Calculated properties

## thermal ALD of Cu on Cu(111) from [Cu(iPr-amd)]2, then B2H6, doses: 10 Pa for 2 s then 100 Pa for 10 s, with 5 s purges, iPr-amd: N,N'-diisopropylacetamidinate
a mean-field microkinetic model on r²SCAN+rVV10//rev-vdW-DF2 (worse than guessing on published processes) results
remark: this model missed its lab check; the precursor already loosens a ligand as it lands; the model has no sink for the precursor's carbon, so any that stays limits growth
T_min of the ALD window (scan range 50–400 °C): 50 °C

## Pt thermal ALD on Pt(111) with Pt(CH2CHCH2)2 as the precursor and NH3 as the co-reactant, doses: 10 Pa for 2 s then 100 Pa for 10 s, with 5 s purges
a mean-field microkinetic model on r²SCAN+rVV10//rev-vdW-DF2 (worse than guessing on published processes) results
remark: this model missed its lab check; the precursor already loosens a ligand as it lands; the model has no sink for the precursor's carbon, so any that stays limits growth; near this end, growth that counts as self-limited may still rise with the dose
T_min of the ALD window (scan range 50–400 °C): 400 °C

## Ni thermal ALD on Ni(111) with NiCl2 as the precursor and HCOOH as the co-reactant, doses: 10 Pa for 2 s then 100 Pa for 10 s, with 5 s purges
a mean-field microkinetic model on rev-vdW-DF2 (worse than guessing on published processes) results
remark: this model missed its lab check; growth may be false or begin too cold, as the functionals may put it too far downhill; may miss an oxide, with no Hubbard U; the precursor would condense; the film may be impure; near this end, growth may be false, as a reactant would probably just condense
T_min of the ALD window (scan range 50–400 °C): 225 °C